DFT results

Within DFT (PBEsol), ScNiCu [Cmcm] is found to have a density of states within about 0.2 eV of the Fermi level of 0.747 states/eV per atom, a shear modulus (Hill average) of 43.52 GPa, a Young's modulus (Hill average) of 117.4 GPa, a Poisson's ratio (Hill average) of 0.348, a longitudinal speed of sound in a polycrystal of 5.364 km/s and a transverse speed of sound in a polycrystal of 2.587 km/s. Within DFT (r2SCAN), a $\mathrm{Cl_{O}}$ center (2-fold site) in hexagonal potassium lithium sulphate (1/24 substitution) is found to have a mean distance from the doped site to its nearest neighbour of 2.280 Å and a change in volume per atom of 7.569 %. The (11$\bar{2}$0) face of gadolinium thallium telluride (GdTlTe$_{2}$) [R$\bar{3}$m] (8.8 Å thick film) was studied in hybrid DFT (HSE06) (remark: doubtful: it includes the strain energy of another functional's geometry), where its surface energy equals 0.4 J/m². Within DFT (r2SCAN), TiTaMn intermetallic [I4mm] is found to have a density of states within about 0.2 eV of the Fermi level of 0.867 states/eV per atom and a mean Fermi velocity of 3.367 10⁵ m/s. RhNi2Zn3 [P4/mmm] was studied in DFT (PBEsol) (remark: without LO-TO splitting), where its highest zone-center phonon frequency equals 246 cm⁻¹. The (110) face of IrIn$_{2}$ intermetallic [Fm$\bar{3}$m] (8.9 Å thick film) was studied in v2-sregTM, where its work function equals 4.3 eV. Within HSE06+D3, a 2D slab of Hf$_{3}$S$_{2}$Se$_{6}$Ti [C2/m] (1L) is found to have an electron affinity of 5.1 eV. Within DFT (PBEsol), SrZn$_{2}$Al$_{5}$ intermetallic [Immm] is found to have a bulk modulus of 65 GPa. Within hybrid DFT (HSE06), GeSiSn$_{2}$(001) [P2$_{1}$/m] (H-passivated thin film, t = 20.9 Å) is found to have an electron affinity of 3.8 eV. Within TM, the (110) face of PdAuIn$_{2}$ intermetallic [Fm$\bar{3}$m] (9.4 Å thick film) (remark: doubtful: it includes the strain energy of another functional's geometry) is found to have a surface energy of 0.9 J/m². Within DFT (r2SCAN), a (110) surface slab of WIr$_{2}$Ga intermetallic (roughly 10 Å in thickness, outermost Ga sites occupied by In) is found to have a work function of 4.6 eV. Within DFT (PBEsol), the (010) surface of TiSi [Cmmm] (10.3 Å film) is found to have a surface energy of 1.4 J/m². Within PBEsol+SOC, URuSn intermetallic [P$\bar{6}$2m] is found to have a calculated band gap of 0.0 eV. In the lab, URuSn (P-62m) shows a band gap of 0 eV (ZrNiAl type, a metal, no gap). A $\mathrm{V_{La}}^{0}$ center in lanthanum aluminum oxide (La$_{6}$Al$_{2}$O) [Fm$\bar{3}$m] (periodic cell with 36 atoms) was studied in r2SCAN+D3(BJ), where its density of states within about 0.4 eV of the Fermi level equals 0.963 states/eV per atom. Within DFT (r2SCAN), zirconium tantalum silicide (ZrTaSi) [P$\bar{6}$2m] is found to have a lattice constant a of 7.041 Å, a lattice constant c of 3.753 Å, a density of 9.282 g/cm³, a mean distance to the nearest neighbour of 2.689 Å and a mean distance from Si to its 9 nearest neighbours of 2.751 Å. The (001) face of titanium zinc oxide (Ti$_{3}$Zn$_{2}$O) [P4$_{1}$32] (8.4 Å thick film) was studied in DFT (r2SCAN), where its density of states within about 0.2 eV of the Fermi level equals 0.773 states/eV per atom.